DFT results

We ran rev-vdW-DF2 on orthorhombic Hf-Zr-Co-Ni compound HfZrCoNi (No. 38) and found that its formation enthalpy is -0.48 eV/atom.